Q: What does r²SCAN give for NbMoTi2O8 (C222) (-1.5% biaxial strain in the (001) plane)?
A: The maximum distance from Nb to its first-shell neighbors is 2.032 angstrom and the (001) out-of-plane strain is 1.804 %.

Q: What does r²SCAN give for CrNb5 (Cmmm, #65) (-1% (001) biaxial strain)?
A: The maximum distance from Nb to its first-shell neighbors is 3.399 angstrom and the (001) out-of-plane strain is 1.056 %.

Task: estimate the r²SCAN result for Co2Ru2MoNb (Cm, #8) (-0.5% (001) biaxial strain).
Answer: maximum distance from Nb to its first-shell neighbors 2.971 angstrom

Task: estimate the r2SCAN+D3(BJ) result for NbI5 (P-1) (at 6 GPa).
Answer: maximum distance from Nb to its first-shell neighbors 2.856 angstrom and relative volume change -19.61 %

Task: estimate the r²SCAN result for RuMo3Nb4 (Pmmm, #47) (+1% (001) biaxial strain).
Answer: maximum distance from Nb to its first-shell neighbors 2.802 angstrom and (001) out-of-plane strain -0.972 %

Q: What does r²SCAN give for Nb2InO6 (C2/m) (at 16 GPa)?
A: The maximum distance from Nb to its first-shell neighbors is 2.180 angstrom and the relative volume change is -12.91 %.

Task: estimate the r²SCAN result for Al6Nb (C2/m, #12) (+0.8% [001] uniaxial strain).
Answer: maximum distance from Nb to its first-shell neighbors 2.868 angstrom and mean lateral strain ε_lat -0.181 %

Task: estimate the r²SCAN result for wolframite indium niobate (+1.5% [010] uniaxial strain).
Answer: maximum distance from Nb to its first-shell neighbors 2.163 angstrom and mean lateral strain ε_lat -0.467 %

Q: What does HSE06 give for Nb2CaS6 (C2/m, #12) (-2% [100] uniaxial strain)?
A: The maximum distance from Nb to its first-shell neighbors is 2.785 angstrom and the mean lateral strain ε_lat is 0.742 %.

Q: What does r²SCAN give for NbTi5 (Amm2, #38) (-3% [001] uniaxial strain)?
A: The maximum distance from Nb to its first-shell neighbors is 3.539 angstrom and the mean lateral strain ε_lat is 1.144 %.

Task: estimate the r²SCAN result for TiNb2N3 (Immm, #71) (+1.5% (100) biaxial strain).
Answer: maximum distance from Nb to its first-shell neighbors 2.236 angstrom and (100) out-of-plane strain -1.160 %

Q: What does HSE06 give for NbLaBa2O6 (C2/m, #12) (-1.5% [010] uniaxial strain)?
A: The maximum distance from Nb to its first-shell neighbors is 1.999 angstrom and the mean lateral strain ε_lat is 0.445 %.

Q: What does HSE06 give for Nb4CdCaO12 (C2/m, #12) (-0.5% [010] uniaxial strain)?
A: The maximum distance from Nb to its first-shell neighbors is 1.988 angstrom and the mean lateral strain ε_lat is 0.182 %.

Q: What does r²SCAN give for Nb2ScO6 (P21, #4) (+2% [100] uniaxial strain)?
A: The maximum distance from Nb to its first-shell neighbors is 2.080 angstrom and the mean lateral strain ε_lat is -0.764 %.

Q: What does r²SCAN give for Mo2W3Nb3 (Cmm2, #35) (+1% [100] uniaxial strain)?
A: The maximum distance from Nb to its first-shell neighbors is 3.325 angstrom and the mean lateral strain ε_lat is -0.283 %.

Q: What does r²SCAN give for Ta3Nb2C5 (Immm) (+0.75% biaxial strain in the (010) plane)?
A: The maximum distance from Nb to its first-shell neighbors is 2.268 angstrom and the (010) out-of-plane strain is -0.232 %.

Task: estimate the r²SCAN result for NbPd2 (Immm).
Answer: maximum distance from Nb to its first-shell neighbors 2.831 angstrom

Task: estimate the r²SCAN result for Nb3GaN (Cmcm).
Answer: maximum distance from Nb to its first-shell neighbors 2.209 angstrom

Task: estimate the r²SCAN result for Nb2V9 (C2/m, #12) (at 12 GPa).
Answer: maximum distance from Nb to its first-shell neighbors 2.628 angstrom and relative volume change -5.615 %

Q: What does r²SCAN give for CoNb15 (Cmmm, #65) (-1.6% [010] uniaxial strain)?
A: The maximum distance from Nb to its first-shell neighbors is 3.333 angstrom and the mean lateral strain ε_lat is 0.743 %.

Q: What does HSE06 give for NbLi3S2Se2 (Cmm2, #35) (+0.8% (100) biaxial strain)?
A: The maximum distance from Nb to its first-shell neighbors is 2.391 angstrom.

Task: estimate the r2SCAN+D3(BJ) result for ReNbZr2S8 (Imm2, #44) (-1.5% [001] uniaxial strain).
Answer: maximum distance from Nb to its first-shell neighbors 2.499 angstrom and mean lateral strain ε_lat 0.408 %

Q: What does r²SCAN give for NbRb2Br2I4 (C2/m, #12) (+1.5% [100] uniaxial strain)?
A: The maximum distance from Nb to its first-shell neighbors is 2.829 angstrom.

Q: What does r²SCAN give for Ta2Nb4As3Bi3 (Cm, #8) (+3% (100) biaxial strain)?
A: The maximum distance from Nb to its first-shell neighbors is 2.895 angstrom and the (100) out-of-plane strain is -2.914 %.